Computed values

According to TASK, interstitial-type O defect near the boundary of non-crystalline ZrO2 on non-crystalline Al2O3 (d = 2.6 Å from interface 2 into a-Al2O3, first shell: 2 Al / 1 O (charge +2), 3 Al (charge -2)) (remark: one site in one model; a metastable level in HSE06; the glass itself may hold the carrier; the same calculation in HSE06 missed its lab check) has a transition level above valence band of amorphous ZrO2 (+2/+1) of 0.83 eV.